Calculated properties

Within PBEsol with a finer k-mesh on r2SCAN+rVV10 geometries, the MoSi2(110)/wz-Al0.86Sc0.14N(0001)/MoSi2(110) stack in short circuit (8 cation planes thick, ordered alloy with zigzag chains of the rarer cation, tetragonal MoSi2 strained to fit the film, abrupt single-domain model) (remark: the same calculation in HSE06 missed its lab check; the electrode is strained by up to 7.5%; an electrode reconstructed) is found to have an electron injection barrier at the electrode from which the polarization points away of 1.50 eV, an electron barrier Φ_e at the interface with positive bound polarization charge of 1.74 eV, a hole barrier Φ_h at the interface with negative bound polarization charge of 1.98 eV and a hole SBH at the interface on the head side of the polarization vector of 1.74 eV.

Within optB88-vdW//rev-vdW-DF2, the reaction Nb(Cp)* → Nb(cyclo[CCHCHCHCH])* + H* on Si-terminated NbSi2(10-12) precovered with 15.6 Si per nm² (1.53 nm² cell) (remark: the same calculation in rev-vdW-DF2 missed its lab check on clean surfaces' barriers; the surface itself rearranges; the layer rearranges into a lower form than its reference; an adsorbed state may be short-lived; the layer has a lower arrangement that the search missed; the saddle has no imaginary mode on a rigid slab; counts from the reactant's rearranged layer; the layer is metastable; the barrier may be too low, as DFT didn't follow the whole path; the saddle is mainly another motion than the bond's breaking) is found to have an activation energy from the adsorbed reactant of 1.57 eV.

Within RPBE//rev-vdW-DF2, the reaction NH* → H* + N* on Al/Ni-terminated NiAl(110) precovered with 7.5 Al(CH3) per nm² (0.94 nm² cell) (remark: the barrier may be too high, as the path starts above the reactants' lowest state; the surface itself rearranges; the layer rearranges into a higher form than its reference, and a lower one may exist) is found to have an activation barrier for the back reaction starting from separately adsorbed products of 1.94 eV and a TS energy shift, covered minus clean surface, gas-referenced of 1.65 eV.

Within ωB97X-D3(BJ), the protolysis SiCl2(CH3)(N(CH3)2) + HCl → SiCl3N(CH3)2 + CH4 (gas phase) is found to have a change in entropy from reactants to products at 298 K and 1 bar of -8.5 J/(mol K) and a zero-point energy difference (products minus reactants) of 6.9 kJ mol⁻¹.

Within optB86b-vdW on r2SCAN geometries, La impurity in RuSi (Pm-3m, No. 221) (rich limits set by the pure elements or spontaneous vacancies, ignoring other compounds) (remark: the same calculation in r2SCAN missed its lab check; this route is in doubt) is found to have a Ru-rich equilibrium activation enthalpy of diffusion via V_Ru, with its most stable site as the zero of energy of 6.11 eV and an activation energy for Ru-vacancy-mediated diffusion at equilibrium under Si-rich conditions, referenced to the most stable site of 4.30 eV.

Within HSE06 on r2SCAN+rVV10 geometries, a free-standing (01-11) film of 6 cation layers cut from hexagonal (P-3m1) La2O3 (indexed on a 3.9 × 3.9 × 6.1 Å cell, at +2% biaxial strain, bare) (remark: not checked against measurements) is found to have a surface energy γ (mean of both faces, relative to the equally strained crystal) of 0.71 J/m^2, an energy relative to the bulk hexagonal (P-3m1) phase without strain of 216.7 meV per cation, an energy of the equally strained crystal that it was cut from relative to the bulk hexagonal (P-3m1) phase without strain of 6.3 meV per cation and a magnitude of the vacuum potential step across the slab of 0.00 eV.

Within r2SCAN+rVV10, the ligand transfer F* + SiCl2(CH3)2 → Cl* + SiFCl(CH3)2, which hands Cl to a top Pb atom (originally bonded to 7 F) on β-PbF2(111) (1.35 nm² cell) (remark: not checked against measurements; may include a rearrangement of the surface) is found to have an energy change from the most tightly bound state found to the separated products of 0.63 eV.

Within r2SCAN on HSE06 geometries, Ni on Zr's site in monoclinic ZrO2 (P21/c) (charge +1, spin 1/2, about C1 symmetry, nucleus: Zr with 7 O at 2.04 to 2.26 Å, 4.23 Å from the atom with the most spin) (remark: hardly checked against measurements for such a metal; a lower, rearranged state exists; the isotropic part is numerically unsure by about 3 MHz; the isotropic part lacks core polarization; in a test radical the isotropic part was over 25% off the all-electron value) is found to have a ⁹¹Zr isotropic hyperfine coupling constant of -0.45 MHz.

Within DD-PBE0 on HSE06 geometries, As_Ga-H_i in zinc-blende GaAs (F-43m, No. 216) (charge 0, spin 1/2, about C3v symmetry, nucleus: As with 1 H at 1.56 Å and 3 As at 2.52 Å, part of the defect, 2.52 Å from the atom with the most spin) (remark: this charge is never the stable one; the isotropic part lacks core polarization) is found to have an isotropic part of the ⁷⁵As hyperfine interaction of 2411 MHz and a ⁷⁵As anisotropic HFCC (A∥ − A_iso)/2 of 22.2 MHz.

An O atom (of a hydroxyl; neighbours In at 2.08 Å (which has 6 O), In at 2.13 Å (6 O), Zn at 2.15 Å (5 O); H at 1.005 Å; 1.01 Å from the defect) at interstitial H (charge +1; as a hydroxyl; nearest metals In at 2.5 Å, Ga at 2.5 Å, In at 2.6 Å, In at 2.7 Å and Zn at 2.8 Å) in amorphous In-Ga-Zn oxide (In:Ga:Zn = 3:1:2) was studied in r2SCAN (remark: not checked against measurements; a learned potential made the glass; without the cell's charged background, about 0.2 eV higher per unit of positive charge; with the core hole its sign may differ), where its O 1s binding energy shift without final-state effects, relative to the O average in the defect-free film equals 0.54 eV and its initial-state O 1s core-level shift (CLS) from the same atom's binding energy in the pristine structure equals 0.99 eV.

An O atom (neighbours Ga at 1.93 Å (which has 4 O), Zn at 1.97 Å (4 O), Ga at 2.01 Å (5 O), Zn at 2.19 Å (5 O)) in amorphous multicomponent oxide with In, Ga and Zn cations in a mole ratio of 2:1:3 (defect-free, quenched sample 2, 1 eV broadening, energy scale calibrated to ZnO's measured peak) was studied in LAK with a full core hole on r2SCAN geometries (remark: such values missed their lab check; a learned potential made the glass), where its O K-edge XANES onset energy at σ = 0.25 Mb equals 532.74 eV, its O K-edge XAS centroid (528–548 eV) equals 538.58 eV, its 1st peak energy in O K-XANES (of 2 peaks) equals 534.8 eV and its absorption peak position E_peak at the O K edge (peak 2 of 2) equals 539.5 eV.

The band of the O-H stretch of hydrogen-bonded OH bonded to Si (2 modes per cell) at the reacting site after the step O-MoCl4* + N2H4 → O-MoCl3(NHNH2)* + HCl (earlier: MoCl5 binds at O-H and loses Cl as HCl) on hydroxylated α-cristobalite SiO2(101) (single silanols, 4.9 OH/nm²) (1.6 nm² cell) was studied in PBEsol (remark: such values missed their lab check in r2SCAN+rVV10; the product may have lower forms), where its harmonic band position averaged over modes with intensities as weights equals 3368 cm-1.

The point defect Ir_Si in 4H-SiC (P6_3mc, No. 186) (4H polytype, charge 0, spin 1/2, on the hexagonal site of Si, about Cs symmetry, nucleus: Si with 4 C at 1.86 to 1.88 Å, 3.11 Å from the atom with the most spin, mean of 2 alike) was studied in r2SCAN on HSE06 geometries (remark: the isotropic part lacks core polarization), where its ²⁹Si a_iso equals -24.8 MHz and its A_dip(²⁹Si) (A∥ = A_iso + 2A_dip) equals -1.58 MHz.

one nickel atom adsorbed on the bare (001) face of β-phase Mo2N was studied in RPBE (remark: the same calculation in r2SCAN+rVV10 missed its lab check on metal adatoms), where its energy change on adsorbing an isolated atom on the surface (negative if bound) equals -3.523 eV.

Within r2SCAN+rVV10, an antiparallel bilayer of CdI2-type ZnBr2 on SnSe2 with its upper layer shifted 7/12 of the cell's long diagonal from AbC CbA stacking (sites lettered from the bottom, anions in capitals, strained to a common lattice, AbC AcB is at 1/3) (remark: not checked against measurements) is found to have a total energy relative to the AbC AcB stacking of 8.76 meV per unit cell, a perpendicular distance between facing atomic planes of neighbouring layers of 3.327 Å and an electrostatic potential difference (vacuum above minus vacuum below) of 86.3 mV.

A vanadium-on-Ga substitution in zinc-blende GaP (F-43m, No. 216) (net spin 2 μB at charge 0 and 3 μB at charge -1) was studied in HISS, where its ΔQ (0/-1) equals 1.88 amu^½ Å and its maximum ionic displacement between the 0 and -1 charge states equals 0.18 Å.

Within ωB97M-V//ωB97X-D3(BJ), the encounter complex in the gas-phase protolytic reaction of In(CH3)2(NH2) with NH3 yielding In(CH3)(NH2)2 and CH4 (singlet) (remark: not checked against measurements) is found to have a ΔH(298 K) relative to separated reactants of -61.5 kJ mol⁻¹.

Within r2SCAN, an O atom (bonded to 3 In and 1 Zn; to 2 In and 2 Zn without the defect; 1.91 Å from the defect) at an O vacancy holding two H (charge 0; as two H on metals; the missing O was bonded to 1 In and 3 Zn; nearest metals Zn at 1.8 Å, In at 1.8 Å, Zn at 2.2 Å, Zn at 2.7 Å and In at 3.2 Å) in amorphous In-Zn oxide (In:Zn = 1:2) (remark: such values missed their lab check; a learned potential made the glass; the sign means little, as η is near 1) is found to have a ¹⁷O QCC (C_Q) of -2.40 MHz and an EFG asymmetry parameter η of 0.91.

Within PBEsol, W_3 on clean rutile TiO2(110) (lowest form found, unreacted with the surface) (remark: the same calculation in r2SCAN+rVV10 missed its lab check; rests on an intact structure that is metastable against reacting with the surface; depends on the slab's thickness) is found to have an energy per atom to break the cluster up completely into isolated adatoms on the surface of 1.34 eV, an energy to remove one atom from the cluster as an isolated adatom of 2.10 eV, a formation energy per atom relative to the bulk metal of 3.17 eV and an average energy per atom needed to remove all atoms of the cluster from the surface to vacuum as free atoms of 5.98 eV.

Within LAK on r2SCAN geometries, an O atom (bonded to 2 In and 1 Ga; 2.77 Å from the defect) at interstitial H (charge -1; as H on metal; nearest metals Zn at 1.6 Å, Ga at 1.8 Å, In at 3.1 Å, In at 3.3 Å and In at 3.3 Å) in amorphous multicomponent oxide with In, Ga and Zn cations in a mole ratio of 3:1:1 (remark: such values missed their lab check; a learned potential made the glass; usually not the lowest form at this charge) is found to have a ¹⁷O QCC (C_Q) of 4.55 MHz.

Within HSE06, Y on Al's site next to Zr on Al's site in α-Al2O3 (R-3c) (charge -1, spin 1, about C1 symmetry, nucleus: O with 2 Al at 1.73 to 1.81 Å, 1 Y at 2.10 Å and 1 Zr at 2.14 Å, 2.14 Å from the atom with the most spin) is found to have an isotropic hyperfine interaction with the oxygen-17 nucleus of 3.25 MHz, an A_dip(¹⁷O) (A∥ = A_iso + 2A_dip) of 1.53 MHz, a ¹⁷O quadrupolar coupling constant C_Q of -2.55 MHz, an EFG asymmetry parameter η of 0.84, a N↑ − N↓ in the atom's Voronoi cell of 0.082 electrons and a s-projected spin magnetization within the atom's PAW sphere of -0.001 electrons.

A Zn atom (in C2H5Zn; bonded to C, and to 3 Ru of the surface) of reacted ZnEt2 (split into C2H5Zn (on Ru) and C2H5 (on Ru)) on Ru(0001)-(2×2) with 0.25 ML of O in hcp sites (coverage 0.57 per nm²) was studied in PBEsol ΔSCF on r2SCAN+rVV10 geometries (remark: its lab check passed, but had no case like this; its calibration, in a metal, may not carry over; other products may be lower), where its Zn 2p3/2 binding energy (referenced to the Fermi level, calibrated to one measured line) equals 1021.11 eV.

Within RPBE//r2SCAN+rVV10, the reaction GeH3SiH3(g) + H* → GeH3* + SiH4(g) (exchange with a surface group; the two bonds swap partners) at a surface Sn atom next to Ge on H-covered Ge(001)-2×1 (2.56 nm² cell) (remark: not checked against measurements; the path's product lies well above the lowest) is found to have a reaction energy from separated reactants to separated products of 0.62 eV, a reaction energy from separated reactants to adsorbed products, before desorption of 0.79 eV and a desorption energy of the volatile product of -0.17 eV.

Within HSE06, interstitial hydrogen in amorphous indium gallium zinc oxide (In:Ga:Zn = 5:1:3) (remark: a learned potential made the glass; not checked against measurements; the RPA puts such levels lower in energy; some of its traps are shallow in r2SCAN, and may ionise in a larger cell) is found to have a site-to-site variation (standard deviation) of the +1/-1 defect level of 0.17 eV.

amorphous HfAl2O5 with one added Ir atom (mean over cells' lowest sites) was studied in r2SCAN (remark: not checked against measurements; a learned potential made the glass), where its charge-state transition level (+3/+2) referenced to the VBM equals 0.86 eV, its charge-state transition level (+2/+1) referenced to the VBM equals 1.67 eV and its charge-state transition level (+1/-1) referenced to the VBM equals 3.07 eV.

Within r2SCAN on HSE06 geometries, La on Zr's site next to interstitial H in HfZrO4 (Pc) (polar orthorhombic phase, Hf and Zr in alternate (001) planes, charge +1, spin 1/2, about C1 symmetry, nucleus: Hf with 7 O at 2.02 to 2.34 Å, 2.08 Å from the atom with the most spin) (remark: a lower, rearranged state exists; the isotropic part lacks core polarization) is found to have a Hf-177 isotropic HFCC of -20.8 MHz and a ¹⁷⁷Hf anisotropic hyperfine parameter b (A∥ = a + 2b) of -0.86 MHz.

The point defect Pt_C in W2C (P-31m, No. 162) (the lowest of the inequivalent sites, rich limits set by the pure elements or spontaneous vacancies, ignoring other compounds) was studied in r2SCAN (remark: not checked against measurements), where its solution energy of Pt under W-rich conditions, relative to bulk Pt equals 4.55 eV and its solution energy of Pt under C-rich conditions, relative to bulk Pt equals 4.63 eV.

Within LAK on r2SCAN geometries, an O atom (bonded to 3 Ga; 3.73 Å from the defect) at an O vacancy (charge +2; the missing O was bonded to 3 Ga; nearest metals Ga at 2.0 Å, Ga at 2.0 Å, Ga at 2.3 Å, Ga at 2.8 Å and Ga at 3.0 Å) in a-In-Ga-O (cation ratio In:Ga = 1:5) (remark: such values missed their lab check; a learned potential made the glass) is found to have a ¹⁷O QCC (C_Q) of 3.40 MHz.

The point defect Ag_Sb in stibnite Sb2S3 (Pnma, No. 62) (on the 4c site with 6 S neighbours at a mean 2.84 Å) was studied in G0W0@r2SCAN + r2SCAN+rVV10 relaxation energies (remark: a lower state may be missing; less sure for a partly filled d or f shell; not converged with the cell's size; not checked against measurements), where its charge-state transition level (+2/0) referenced to the VBM equals 0.24 eV.

O trapped at a vacancy of W in WN (Pm-3m) (O next to 3 W, host N displaced off the lattice sites, including the vacancy's formation, O taken from H2O with release of H2, removed W referred to the pure element) was studied in RPBE on rescaled r2SCAN geometries (remark: not checked against measurements), where its solution energy without ZPE correction equals 2.35 eV and its energy of solution corrected for zero-point vibrations using r2SCAN frequencies equals 2.14 eV.

A C atom (in C3H7O; bonded to H, O and 2 C) of the adsorbed product of the step Ti(OiPr)4 → Ti(OiPr)3* + OiPr* on clean monoclinic HfO2(-111) slab (coverage 0.76 per nm²) was studied in r2SCAN ΔSCF on r2SCAN+rVV10 geometries (remark: not checked against measurements; the product may have lower forms), where its core-level C 1s binding-energy shift (relative to C bonded to H, O and 2 C in gaseous Ti(OiPr)4) equals -0.55 eV, its initial-state part of the C 1s shift (relative to C bonded to H, O and 2 C in gaseous Ti(OiPr)4) equals 0.43 eV and its final-state (screening) part of the C 1s shift (relative to C bonded to H, O and 2 C in gaseous Ti(OiPr)4) equals -0.98 eV.

Within LDA + Kubo-Greenwood on PBEsol geometries, randomly distributed O interstitials in CoSi (P2_13, No. 198) (12.0 per 100 lattice sites, begun with parallel moments, atoms at rest, averaged over directions) (remark: not checked against measurements; unreliable and perhaps mostly an artifact, as the method gives even the perfect crystal a sizable resistivity; the host has few or slow carriers, so it may be off severalfold; functionals differ widely on it; a cell changed shape, which a film might not allow; not fully relaxed) is found to have a spin-up residual resistivity (spin parallel to the initial moments) of 650 micro-ohm cm and a spin-resolved residual resistivity for spin opposite to the starting magnetization of 670 micro-ohm cm.